Relaxed structures from a DFT study of the C vacancy at the Si core of the Frank partial of vacancy type in SiC (P63mc)

They can include metastable forms and reference structures, such as a clean host or a free molecule. Learned potentials proposed many of the starting structures, and made any amorphous part.

The defect in the perfect supercell (C383Si384, charge +1, net moment 1 μB), relaxed in r2SCAN:
767
Lattice="15.992 -20.1532 0 15.992 20.1532 0 0 0 12.3107" pbc="T T T"
C 15.979 -18.228 0.001
C 17.766 -15.741 0.002
C 10.66 -13.226 0
C 15.991 -13.224 -0.001
C 21.32 -13.233 0.002
Si 14.213 -12.591 0
Si 19.545 -12.595 0
C 8.885 -10.702 0
C 14.215 -10.699 0
C 19.546 -10.702 0
Si 10.661 -10.077 0
Si 15.992 -10.075 0
Si 21.323 -10.078 0
C 10.663 -8.189 0
C 15.993 -8.188 0
C 21.324 -8.19 0
Si 7.112 -7.564 -0.001
Si 12.44 -7.558 0
Si 17.77 -7.557 0
Si 23.101 -7.559 0
C 7.115 -5.669 -0.001
C 12.44 -5.663 0
C 17.77 -5.663 0
C 23.102 -5.664 0
Si 10.665 -5.041 -0.001
Si 15.993 -5.039 0
Si 21.324 -5.04 0
Si 26.654 -5.041 0
C 10.663 -3.152 0
C 15.993 -3.151 0
C 21.324 -3.151 0
C 26.656 -3.15 0
Si 8.889 -2.523 -0.001
Si 14.216 -2.52 0
Si 19.546 -2.52 0
Si 24.876 -2.52 0
C 8.883 -0.628 0
C 14.214 -0.625 0
C 19.546 -0.626 0
C 24.875 -0.625 -0.001
C 30.196 -0.625 0.015
Si 5.339 -0.005 0.003
Si 10.662 -0.002 0
Si 15.992 -0.002 0
Si 21.321 -0.002 0
Si 26.645 0.002 -0.001
Si 31.92 0.071 0.012
C 5.322 1.879 0.001
C 10.659 1.886 0
C 15.99 1.887 0
C 21.321 1.887 0
C 26.65 1.889 -0.001
Si 7.106 2.517 0.001
Si 12.437 2.518 0
Si 17.767 2.518 0
Si 23.096 2.519 0
C 7.103 4.409 0.001
C 12.436 4.413 0
C 17.767 4.412 0
C 23.098 4.413 0
C 28.427 4.418 -0.001
Si 5.327 5.032 0
Si 10.66 5.037 0
Si 15.991 5.036 0
Si 21.32 5.036 0
Si 26.648 5.041 -0.001
C 10.66 6.925 0
C 15.991 6.925 0
C 21.322 6.924 0
Si 8.884 7.556 0
Si 14.214 7.556 0
Si 19.545 7.554 0
Si 24.874 7.557 0
C 19.547 9.449 -0.001
C 8.885 9.451 0
C 14.215 9.452 0
Si 10.662 10.075 0
Si 15.992 10.072 0
C 10.663 11.964 0
C 15.994 11.963 0
Si 12.439 12.594 0
C 12.441 14.491 0
C 17.776 14.483 0
Si 16.002 15.106 0.006
C 16.007 17.019 0.009
Si 14.219 17.632 0.007
Si 15.084 -17.603 1.539
C 15.096 -15.723 1.539
Si 13.318 -15.104 1.539
Si 18.654 -15.112 1.539
C 13.324 -13.221 1.539
C 18.656 -13.228 1.539
Si 11.546 -12.592 1.539
Si 16.88 -12.592 1.539
C 11.549 -10.699 1.539
C 16.881 -10.7 1.539
C 22.211 -10.704 1.539
Si 7.997 -10.081 1.539
Si 13.327 -10.075 1.539
Si 18.658 -10.076 1.539
C 7.999 -8.192 1.539
C 13.328 -8.188 1.539
C 18.659 -8.189 1.539
C 23.989 -8.19 1.539
Si 9.776 -7.56 1.539
Si 15.105 -7.557 1.539
Si 20.436 -7.558 1.539
Si 25.766 -7.559 1.539
C 9.777 -5.665 1.539
C 15.105 -5.663 1.539
C 20.436 -5.664 1.539
C 25.767 -5.663 1.539
Si 8.002 -5.045 1.539
Si 13.329 -5.039 1.539
Si 18.659 -5.039 1.539
Si 23.988 -5.04 1.539
C 2.72 -3.199 1.539
C 8.001 -3.155 1.539
C 13.328 -3.151 1.539
C 18.659 -3.151 1.539
C 23.99 -3.151 1.539
C 29.322 -3.15 1.539
Si 6.228 -2.53 1.539
Si 11.552 -2.521 1.539
Si 16.881 -2.52 1.539
Si 22.211 -2.52 1.539
Si 27.539 -2.52 1.539
C 6.218 -0.632 1.539
C 11.549 -0.626 1.539
C 16.88 -0.625 1.539
C 22.211 -0.626 1.539
C 27.533 -0.623 1.539
Si 2.704 -0.042 1.538
Si 8 -0.004 1.539
Si 13.327 -0.002 1.539
Si 18.657 -0.002 1.539
Si 23.985 -0.001 1.539
Si 29.293 0.01 1.539
C 2.627 1.844 1.539
C 7.992 1.884 1.539
C 13.325 1.887 1.539
C 18.656 1.887 1.539
C 23.986 1.887 1.539
C 29.312 1.895 1.539
Si 4.437 2.501 1.539
Si 9.772 2.518 1.539
Si 15.102 2.518 1.539
Si 20.432 2.518 1.539
Si 25.759 2.521 1.539
C 4.43 4.397 1.539
C 9.77 4.412 1.539
C 15.102 4.413 1.539
C 20.433 4.412 1.539
C 25.763 4.414 1.539
Si 7.994 5.036 1.539
Si 13.325 5.036 1.539
Si 18.656 5.035 1.539
Si 23.985 5.037 1.539
C 7.994 6.923 1.539
C 13.326 6.926 1.539
C 18.657 6.924 1.539
C 23.987 6.925 1.539
Si 6.219 7.555 1.539
Si 11.55 7.556 1.539
Si 16.88 7.554 1.539
Si 22.21 7.554 1.539
C 22.212 9.449 1.539
C 11.55 9.452 1.539
C 16.881 9.45 1.539
Si 7.996 10.074 1.539
Si 13.327 10.074 1.539
Si 18.659 10.07 1.539
C 13.329 11.965 1.539
C 18.661 11.96 1.539
Si 15.105 12.591 1.539
Si 20.444 12.579 1.539
C 15.107 14.492 1.539
C 20.452 14.47 1.539
Si 13.327 15.111 1.539
Si 18.679 15.073 1.539
Si 16.961 17.56 1.539
C 15.979 -18.228 3.077
Si 17.763 -17.628 3.084
C 17.766 -15.741 3.076
Si 15.988 -15.107 3.079
C 10.66 -13.226 3.078
C 15.991 -13.224 3.078
C 21.32 -13.233 3.076
Si 14.213 -12.591 3.078
Si 19.545 -12.595 3.078
C 8.885 -10.702 3.078
C 14.215 -10.699 3.078
C 19.546 -10.702 3.077
Si 10.661 -10.077 3.078
Si 15.992 -10.075 3.078
Si 21.323 -10.078 3.077
C 10.663 -8.189 3.078
C 15.993 -8.188 3.078
C 21.324 -8.19 3.078
Si 7.112 -7.564 3.078
Si 12.44 -7.558 3.078
Si 17.77 -7.557 3.078
Si 23.101 -7.559 3.078
C 7.115 -5.669 3.079
C 12.44 -5.663 3.078
C 17.77 -5.663 3.078
C 23.102 -5.664 3.078
Si 5.341 -5.053 3.079
Si 10.665 -5.041 3.078
Si 15.993 -5.039 3.078
Si 21.324 -5.04 3.078
Si 26.654 -5.041 3.078
C 5.344 -3.161 3.08
C 10.663 -3.152 3.078
C 15.993 -3.151 3.078
C 21.324 -3.151 3.078
C 26.656 -3.15 3.077
Si 3.574 -2.549 3.085
Si 8.889 -2.523 3.078
Si 14.216 -2.52 3.078
Si 19.546 -2.52 3.078
Si 24.876 -2.52 3.078
C 3.543 -0.649 3.08
C 8.883 -0.628 3.078
C 14.214 -0.625 3.078
C 19.546 -0.626 3.078
C 24.875 -0.625 3.078
C 30.196 -0.625 3.063
Si 5.339 -0.005 3.075
Si 10.662 -0.002 3.078
Si 15.992 -0.002 3.078
Si 21.321 -0.002 3.078
Si 26.645 0.002 3.079
Si 31.92 0.071 3.065
C 5.322 1.879 3.077
C 10.659 1.886 3.078
C 15.99 1.887 3.078
C 21.321 1.887 3.078
C 26.65 1.889 3.078
Si 7.106 2.517 3.077
Si 12.437 2.518 3.078
Si 17.767 2.518 3.078
Si 23.096 2.519 3.078
Si 28.42 2.527 3.079
C 7.103 4.409 3.077
C 12.436 4.413 3.078
C 17.767 4.412 3.078
C 23.098 4.413 3.078
C 28.427 4.418 3.078
Si 5.327 5.032 3.078
Si 10.66 5.037 3.078
Si 15.991 5.036 3.078
Si 21.32 5.036 3.078
Si 26.648 5.041 3.078
C 10.66 6.925 3.078
C 15.991 6.925 3.078
C 21.322 6.924 3.078
Si 8.884 7.556 3.077
Si 14.214 7.556 3.078
Si 19.545 7.554 3.078
Si 24.874 7.557 3.078
C 19.547 9.449 3.078
C 8.885 9.451 3.077
C 14.215 9.452 3.078
Si 10.662 10.075 3.078
Si 15.992 10.072 3.078
Si 21.325 10.069 3.079
C 10.663 11.964 3.078
C 15.994 11.963 3.077
C 21.327 11.957 3.08
Si 12.439 12.594 3.078
Si 17.772 12.585 3.079
C 12.441 14.491 3.077
C 17.776 14.483 3.078
Si 16.002 15.106 3.072
C 16.007 17.019 3.069
Si 14.219 17.632 3.07
Si 15.09 -17.616 4.629
C 15.099 -15.73 4.619
Si 13.32 -15.108 4.618
Si 18.657 -15.113 4.617
C 13.325 -13.223 4.617
C 18.656 -13.228 4.616
Si 11.547 -12.593 4.617
Si 16.88 -12.592 4.617
C 11.55 -10.7 4.617
C 16.881 -10.7 4.617
C 22.211 -10.704 4.616
Si 7.997 -10.08 4.617
Si 13.327 -10.075 4.617
Si 18.658 -10.076 4.616
C 7.999 -8.191 4.617
C 13.328 -8.188 4.617
C 18.659 -8.189 4.616
C 23.989 -8.19 4.616
Si 9.775 -7.559 4.617
Si 15.105 -7.557 4.617
Si 20.436 -7.558 4.616
Si 25.766 -7.559 4.617
C 9.776 -5.665 4.617
C 15.105 -5.663 4.616
C 20.436 -5.664 4.617
C 25.768 -5.663 4.617
Si 8.001 -5.043 4.618
Si 13.329 -5.039 4.617
Si 18.659 -5.039 4.617
Si 23.989 -5.04 4.617
C 2.669 -3.155 4.616
C 8 -3.154 4.618
C 13.328 -3.151 4.617
C 18.659 -3.151 4.617
C 23.99 -3.151 4.617
C 29.328 -3.147 4.611
Si 6.227 -2.527 4.62
Si 11.552 -2.521 4.617
Si 16.881 -2.52 4.617
Si 22.211 -2.52 4.617
Si 27.544 -2.52 4.615
C 0.884 -0.617 4.562
C 6.213 -0.631 4.616
C 11.548 -0.626 4.617
C 16.88 -0.625 4.617
C 22.211 -0.626 4.617
C 27.543 -0.624 4.614
Si 2.663 0.003 4.614
Si 7.996 -0.003 4.616
Si 13.326 -0.002 4.617
Si 18.657 -0.002 4.617
Si 23.985 -0.001 4.617
Si 29.311 0.008 4.623
C 2.661 1.886 4.614
C 7.991 1.885 4.616
C 13.325 1.887 4.616
C 18.656 1.887 4.617
C 23.986 1.887 4.617
C 29.315 1.892 4.616
Si 4.441 2.519 4.618
Si 9.772 2.518 4.616
Si 15.102 2.518 4.616
Si 20.432 2.518 4.617
Si 25.76 2.521 4.617
C 4.439 4.41 4.617
C 9.77 4.412 4.616
C 15.102 4.413 4.616
C 20.433 4.412 4.617
C 25.763 4.414 4.617
Si 7.995 5.036 4.616
Si 13.325 5.037 4.616
Si 18.655 5.035 4.617
Si 23.985 5.037 4.617
C 7.994 6.924 4.616
C 13.326 6.926 4.617
C 18.656 6.925 4.617
C 23.987 6.925 4.617
Si 6.219 7.555 4.616
Si 11.55 7.556 4.616
Si 16.88 7.555 4.617
Si 22.21 7.554 4.617
C 22.212 9.449 4.617
C 11.55 9.452 4.616
C 16.881 9.451 4.617
Si 7.996 10.075 4.616
Si 13.327 10.075 4.616
Si 18.658 10.071 4.617
C 13.329 11.966 4.616
C 18.66 11.961 4.617
Si 15.106 12.594 4.616
Si 20.438 12.588 4.617
C 15.11 14.496 4.614
C 20.438 14.486 4.616
Si 13.329 15.114 4.615
Si 18.663 15.105 4.619
Si 16.889 17.637 4.609
Si 15.982 -20.144 6.145
C 15.99 -18.262 6.152
Si 17.768 -17.63 6.156
C 17.767 -15.739 6.155
Si 15.991 -15.108 6.157
C 10.661 -13.226 6.155
C 15.992 -13.224 6.156
C 21.321 -13.229 6.155
Si 14.214 -12.592 6.156
Si 19.546 -12.595 6.155
C 8.885 -10.702 6.156
C 14.216 -10.7 6.155
C 19.546 -10.702 6.155
Si 10.662 -10.077 6.156
Si 15.992 -10.075 6.155
Si 21.323 -10.078 6.155
C 10.663 -8.189 6.156
C 15.993 -8.188 6.155
C 21.324 -8.19 6.155
Si 7.11 -7.561 6.155
Si 12.44 -7.557 6.155
Si 17.77 -7.557 6.155
Si 23.101 -7.559 6.155
C 7.11 -5.665 6.155
C 12.44 -5.663 6.155
C 17.77 -5.663 6.155
C 23.102 -5.664 6.155
Si 5.335 -5.045 6.156
Si 10.664 -5.04 6.156
Si 15.994 -5.039 6.155
Si 21.324 -5.04 6.155
Si 26.656 -5.04 6.155
C 5.332 -3.153 6.155
C 10.663 -3.151 6.156
C 15.993 -3.151 6.155
C 21.325 -3.151 6.155
C 26.659 -3.149 6.154
Si 3.557 -2.524 6.156
Si 8.888 -2.522 6.156
Si 14.216 -2.52 6.155
Si 19.546 -2.52 6.155
Si 24.878 -2.52 6.155
C 3.545 -0.626 6.151
C 8.88 -0.627 6.155
C 14.214 -0.625 6.155
C 19.546 -0.626 6.155
C 24.878 -0.625 6.155
C 30.208 -0.622 6.151
Si 5.327 -0.003 6.155
Si 10.661 -0.002 6.155
Si 15.992 -0.002 6.155
Si 21.322 -0.002 6.155
Si 26.651 0.001 6.156
C 5.326 1.885 6.155
C 10.658 1.887 6.155
C 15.99 1.887 6.155
C 21.321 1.887 6.155
C 26.652 1.888 6.155
Si 7.106 2.518 6.155
Si 12.437 2.518 6.155
Si 17.767 2.518 6.155
Si 23.096 2.519 6.155
Si 28.423 2.524 6.157
C 7.105 4.411 6.155
C 12.436 4.413 6.155
C 17.767 4.413 6.155
C 23.098 4.413 6.155
C 28.428 4.416 6.156
Si 5.33 5.038 6.156
Si 10.66 5.037 6.155
Si 15.99 5.036 6.155
Si 21.32 5.036 6.155
Si 26.649 5.04 6.156
C 10.66 6.925 6.155
C 15.991 6.926 6.155
C 21.322 6.924 6.155
Si 8.884 7.556 6.155
Si 14.214 7.556 6.155
Si 19.545 7.554 6.155
Si 24.875 7.557 6.155
C 19.546 9.45 6.156
C 8.885 9.451 6.155
C 14.215 9.452 6.155
Si 10.662 10.075 6.155
Si 15.992 10.074 6.155
Si 21.324 10.072 6.156
C 10.664 11.965 6.155
C 15.993 11.966 6.155
C 21.325 11.962 6.156
Si 12.44 12.595 6.155
Si 17.771 12.591 6.156
C 12.443 14.493 6.154
C 17.772 14.489 6.155
Si 15.998 15.116 6.154
C 15.999 17.011 6.15
Si 14.218 17.634 6.153
Si 15.099 -17.629 7.694
C 15.102 -15.738 7.694
Si 13.324 -15.111 7.694
Si 18.657 -15.113 7.694
C 13.326 -13.226 7.694
C 18.656 -13.227 7.694
Si 11.548 -12.594 7.694
Si 16.881 -12.592 7.694
C 11.551 -10.701 7.694
C 16.881 -10.7 7.694
C 22.211 -10.703 7.694
Si 7.997 -10.079 7.694
Si 13.327 -10.075 7.694
Si 18.658 -10.076 7.694
C 7.998 -8.19 7.694
C 13.328 -8.188 7.694
C 18.659 -8.189 7.694
C 23.99 -8.189 7.694
Si 9.775 -7.559 7.694
Si 15.105 -7.557 7.694
Si 20.436 -7.558 7.694
Si 25.767 -7.558 7.694
C 9.775 -5.664 7.694
C 15.105 -5.663 7.694
C 20.436 -5.664 7.694
C 25.769 -5.662 7.694
Si 7.999 -5.042 7.694
Si 13.329 -5.039 7.694
Si 18.659 -5.039 7.694
Si 23.99 -5.04 7.694
C 2.667 -3.151 7.694
C 7.997 -3.152 7.694
C 13.328 -3.151 7.694
C 18.659 -3.151 7.694
C 23.992 -3.151 7.694
C 29.325 -3.147 7.694
Si 6.222 -2.523 7.694
Si 11.552 -2.52 7.694
Si 16.881 -2.52 7.694
Si 22.212 -2.52 7.694
Si 27.544 -2.519 7.694
C 0.886 -0.621 7.694
C 6.213 -0.627 7.694
C 11.547 -0.625 7.694
C 16.88 -0.625 7.694
C 22.212 -0.626 7.694
C 27.545 -0.624 7.694
Si 2.664 0.002 7.694
Si 7.994 -0.002 7.694
Si 13.326 -0.001 7.694
Si 18.657 -0.002 7.694
Si 23.987 -0.001 7.694
Si 29.317 0.003 7.694
C 2.662 1.888 7.694
C 7.992 1.886 7.694
C 13.324 1.887 7.694
C 18.656 1.887 7.694
C 23.987 1.887 7.694
C 29.318 1.89 7.694
Si 4.441 2.52 7.694
Si 9.772 2.518 7.694
Si 15.102 2.518 7.694
Si 20.432 2.518 7.694
Si 25.76 2.52 7.694
C 4.44 4.412 7.694
C 9.771 4.412 7.694
C 15.101 4.413 7.694
C 20.433 4.412 7.694
C 25.763 4.414 7.694
Si 7.995 5.037 7.694
Si 13.325 5.037 7.694
Si 18.655 5.036 7.694
Si 23.985 5.037 7.694
C 7.995 6.925 7.694
C 13.326 6.926 7.694
C 18.656 6.925 7.694
C 23.987 6.925 7.694
Si 6.219 7.557 7.694
Si 11.549 7.557 7.694
Si 16.88 7.556 7.694
Si 22.21 7.555 7.694
C 22.212 9.45 7.694
C 11.55 9.452 7.694
C 16.881 9.452 7.694
Si 7.997 10.075 7.694
Si 13.327 10.075 7.694
Si 18.658 10.072 7.694
C 13.329 11.967 7.694
C 18.659 11.963 7.694
Si 15.106 12.596 7.694
Si 20.437 12.591 7.694
C 15.109 14.496 7.694
C 20.436 14.488 7.694
Si 13.33 15.115 7.694
Si 18.662 15.11 7.694
Si 16.885 17.634 7.694
Si 15.982 -20.144 9.244
C 15.99 -18.262 9.236
Si 17.768 -17.63 9.232
C 17.767 -15.739 9.233
Si 15.991 -15.108 9.231
C 10.661 -13.226 9.233
C 15.992 -13.224 9.232
C 21.321 -13.229 9.233
Si 14.214 -12.592 9.232
Si 19.546 -12.595 9.233
C 8.885 -10.702 9.232
C 14.216 -10.7 9.233
C 19.546 -10.702 9.233
Si 10.662 -10.077 9.232
Si 15.992 -10.075 9.233
Si 21.323 -10.078 9.233
C 10.663 -8.189 9.232
C 15.993 -8.188 9.233
C 21.324 -8.19 9.233
Si 7.11 -7.561 9.233
Si 12.44 -7.557 9.233
Si 17.77 -7.557 9.233
Si 23.101 -7.559 9.233
C 7.11 -5.665 9.233
C 12.44 -5.663 9.233
C 17.77 -5.663 9.233
C 23.102 -5.664 9.233
Si 5.335 -5.045 9.232
Si 10.664 -5.04 9.232
Si 15.994 -5.039 9.233
Si 21.324 -5.04 9.233
Si 26.656 -5.04 9.233
C 5.332 -3.153 9.233
C 10.663 -3.151 9.232
C 15.993 -3.151 9.233
C 21.325 -3.151 9.233
C 26.659 -3.149 9.234
Si 3.557 -2.524 9.232
Si 8.888 -2.522 9.232
Si 14.216 -2.52 9.233
Si 19.546 -2.52 9.233
Si 24.878 -2.52 9.233
C 3.545 -0.626 9.237
C 8.88 -0.627 9.233
C 14.214 -0.625 9.233
C 19.546 -0.626 9.233
C 24.878 -0.625 9.233
C 30.208 -0.622 9.237
Si 5.327 -0.003 9.233
Si 10.661 -0.002 9.233
Si 15.992 -0.002 9.233
Si 21.322 -0.002 9.233
Si 26.651 0.001 9.232
C 5.326 1.885 9.233
C 10.658 1.887 9.233
C 15.99 1.887 9.233
C 21.321 1.887 9.233
C 26.652 1.888 9.233
Si 7.106 2.518 9.233
Si 12.437 2.518 9.233
Si 17.767 2.518 9.233
Si 23.096 2.519 9.233
Si 28.423 2.524 9.231
C 7.105 4.411 9.233
C 12.436 4.413 9.233
C 17.767 4.413 9.233
C 23.098 4.413 9.233
C 28.428 4.416 9.232
Si 5.33 5.038 9.232
Si 10.66 5.037 9.233
Si 15.99 5.036 9.233
Si 21.32 5.036 9.233
Si 26.649 5.04 9.232
C 10.66 6.925 9.233
C 15.991 6.926 9.233
C 21.322 6.924 9.233
Si 8.884 7.556 9.233
Si 14.214 7.556 9.233
Si 19.545 7.554 9.233
Si 24.875 7.557 9.233
C 19.546 9.45 9.232
C 8.885 9.451 9.233
C 14.215 9.452 9.233
Si 10.662 10.075 9.233
Si 15.992 10.074 9.233
Si 21.324 10.072 9.232
C 10.664 11.965 9.233
C 15.993 11.966 9.233
C 21.325 11.962 9.232
Si 12.44 12.595 9.233
Si 17.771 12.591 9.232
C 12.443 14.493 9.234
C 17.772 14.489 9.233
Si 15.998 15.116 9.234
C 15.999 17.011 9.238
Si 14.218 17.634 9.235
Si 15.09 -17.616 10.759
C 15.099 -15.73 10.769
Si 13.32 -15.107 10.771
Si 18.657 -15.113 10.771
C 13.325 -13.223 10.771
C 18.656 -13.228 10.772
Si 11.547 -12.593 10.771
Si 16.88 -12.592 10.771
C 11.55 -10.7 10.772
C 16.881 -10.7 10.772
C 22.211 -10.704 10.772
Si 7.997 -10.08 10.771
Si 13.327 -10.075 10.771
Si 18.658 -10.076 10.772
C 7.999 -8.191 10.771
C 13.328 -8.188 10.772
C 18.659 -8.189 10.772
C 23.989 -8.19 10.772
Si 9.775 -7.559 10.771
Si 15.105 -7.557 10.772
Si 20.436 -7.558 10.772
Si 25.766 -7.559 10.772
C 9.776 -5.665 10.771
C 15.105 -5.663 10.772
C 20.436 -5.664 10.772
C 25.768 -5.663 10.772
Si 8.001 -5.043 10.771
Si 13.329 -5.039 10.771
Si 18.659 -5.039 10.772
Si 23.989 -5.04 10.772
C 2.669 -3.155 10.772
C 8 -3.154 10.77
C 13.328 -3.151 10.772
C 18.659 -3.151 10.772
C 23.99 -3.151 10.771
C 29.328 -3.147 10.777
Si 6.227 -2.527 10.768
Si 11.552 -2.521 10.771
Si 16.881 -2.52 10.772
Si 22.211 -2.52 10.771
Si 27.544 -2.52 10.774
C 0.885 -0.617 10.827
C 6.213 -0.631 10.772
C 11.548 -0.626 10.771
C 16.88 -0.625 10.772
C 22.211 -0.626 10.771
C 27.543 -0.624 10.774
Si 2.663 0.003 10.774
Si 7.996 -0.003 10.772
Si 13.326 -0.002 10.772
Si 18.657 -0.002 10.772
Si 23.985 -0.001 10.771
Si 29.311 0.008 10.765
C 2.661 1.887 10.774
C 7.991 1.885 10.773
C 13.325 1.887 10.772
C 18.656 1.887 10.772
C 23.986 1.887 10.771
C 29.315 1.892 10.772
Si 4.441 2.519 10.77
Si 9.772 2.518 10.772
Si 15.102 2.518 10.772
Si 20.432 2.518 10.772
Si 25.76 2.521 10.771
C 4.439 4.41 10.771
C 9.77 4.412 10.772
C 15.102 4.413 10.772
C 20.433 4.412 10.772
C 25.763 4.414 10.771
Si 7.995 5.036 10.772
Si 13.325 5.037 10.772
Si 18.655 5.035 10.772
Si 23.985 5.037 10.771
C 7.994 6.924 10.772
C 13.326 6.926 10.772
C 18.656 6.925 10.771
C 23.987 6.925 10.771
Si 6.219 7.555 10.773
Si 11.55 7.556 10.772
Si 16.88 7.555 10.771
Si 22.21 7.554 10.771
C 22.212 9.449 10.771
C 11.55 9.452 10.772
C 16.881 9.451 10.771
Si 7.996 10.075 10.772
Si 13.327 10.075 10.772
Si 18.658 10.071 10.771
C 13.329 11.966 10.772
C 18.66 11.961 10.771
Si 15.106 12.594 10.773
Si 20.438 12.588 10.771
C 15.11 14.496 10.775
C 20.438 14.486 10.772
Si 13.329 15.114 10.774
Si 18.663 15.105 10.77
Si 16.889 17.637 10.779
Si 17.763 -17.628 12.304
Si 15.988 -15.107 12.309
Si 5.341 -5.053 12.309
C 5.344 -3.161 12.308
Si 3.574 -2.549 12.303
C 3.543 -0.649 12.307
Si 28.42 2.527 12.309
Si 21.325 10.069 12.309
C 21.327 11.957 12.308
Si 17.772 12.585 12.309
